- bare Ru(0001) versus methylated amorphous SiO2 (a model of SiOCH), with 2.8 Si-CH3 and 1.4 OH per nm², initial uptake of (1-ethyl-1,4-cyclohexadiene)(ethylbenzene)ruthenium after the inhibitor butanal (100 Pa; a layer with a one-molecule gap in each cell wherever it stays), precursor at 10 Pa: transition-state theory on optB88-vdW//r²SCAN+rVV10 (no better than guessing on published processes) (remark: r2SCAN+rVV10 missed its lab check on sticking probabilities; first steps on ideal surfaces, not a film's selectivity; one patch of a glass that a learned potential made; the limits are for a further step that takes 1 s or no time; the slab may have a lower form; this approach missed its lab check on selectivity; uptake on Ru(0001) is rough; uptake on SiOCH may be too low) lower bound on the base-10 logarithm of the uptake rate on Ru(0001) relative to SiOCH at 150 °C -1.8, lower bound on the base-10 logarithm of the uptake rate on Ru(0001) relative to SiOCH at 250 °C -1.0, lower bound on the base-10 logarithm of the uptake rate on Ru(0001) relative to SiOCH at 350 °C -0.5, upper bound for the uptake rate on Ru(0001) relative to that on SiOCH, as log10, at 150 °C 0.2, upper bound for the uptake rate on Ru(0001) relative to that on SiOCH, as log10, at 250 °C 3.2, upper bound for the uptake rate on Ru(0001) relative to that on SiOCH, as log10, at 350 °C 4.4